r2SCAN meta-GGA predicts that tetragonal Zr₂TaSi₂ (space group P4/mbm) has a magnetic moment per atom of 0.00 μB/atom. r2SCAN meta-GGA gives LaAgSb2 (space group P4/nmm) a magnetic moment per atom of 0.00 μB/atom. r2SCAN meta-GGA predicts that Sc4ZnS2 (space group Cmcm) has a magnetic moment per atom of 0.00 μB/atom. r2SCAN meta-GGA gives tetragonal ZrFe₄Al₈ (space group I4/mmm) a magnetic moment per atom of 0.49 μB/atom. r2SCAN+rVV10 predicts that C4N6 (space group Cmce) has a magnetic moment per atom of 0.00 μB/atom. r2SCAN meta-GGA predicts that antifluorite K₂S has a magnetic moment per atom of 0.00 μB/atom. HSE06+D3 predicts that Zn2TeSe (space group R3m) has a magnetic moment per atom of 0.00 μB/atom. HSEsol gives BeTe (space group F-43m) a magnetic moment per atom of 0.00 μB/atom. r2SCAN meta-GGA gives Mn2TiO6 (space group P-31m) a magnetic moment per atom of 0.00 μB/atom. r2SCAN+rVV10 predicts that orthorhombic Ba₅Bi₂O₂ (space group Ima2) has a magnetic moment per atom of 0.00 μB/atom. r2SCAN meta-GGA predicts that Zr2Zn3Al (space group R-3m) has a magnetic moment per atom of 0.00 μB/atom. HSE06 hybrid DFT gives tetragonal YBi(PO₄)₂ (space group I4̄m2) a magnetic moment per atom of 0.00 μB/atom. r2SCAN meta-GGA gives cubic Cu₄MnSe₄ (space group P4̄3m) a magnetic moment per atom of 0.00 μB/atom. r2SCAN+rVV10 gives orthorhombic Sr₂CdP₂ (space group Cmc2₁) a magnetic moment per atom of 0.00 μB/atom. r2SCAN meta-GGA predicts that trigonal LiZnInF₆ (space group P321) has a magnetic moment per atom of 0.00 μB/atom. r2SCAN meta-GGA gives LaNi2Ge2 (space group I4/mmm) a magnetic moment per atom of 0.00 μB/atom. r2SCAN meta-GGA predicts that tetragonal La₂Ni₅C₃ (space group P4/mbm) has a magnetic moment per atom of 0.00 μB/atom. rev-vdW-DF2 gives monoclinic NOCl (space group P2₁/c) a magnetic moment per atom of 0.00 μB/atom. r2SCAN meta-GGA gives orthorhombic Ca₂MgIr₂ (space group Immm) (remark: the magnetic order is undecided) a magnetic moment per atom of 0.11 μB/atom. r2SCAN meta-GGA predicts that monoclinic ZnIn₂GeN₄ (space group Pc) has a magnetic moment per atom of 0.00 μB/atom. r2SCAN meta-GGA predicts that tetragonal Cs₈KAu₄ (space group I4/m) (remark: the magnetic order is undecided) has a magnetic moment per atom of 0.12 μB/atom. r2SCAN meta-GGA gives DyCuSn2 (space group Cmcm) (remark: 4f moments left out) a magnetic moment per atom of 0.00 μB/atom. HSEsol predicts that rhombohedral SrZrP₂ (space group R3̄m) has a magnetic moment per atom of 0.00 μB/atom. rev-vdW-DF2 predicts that monoclinic AuAsS (space group P2₁/m) has a magnetic moment per atom of 0.00 μB/atom.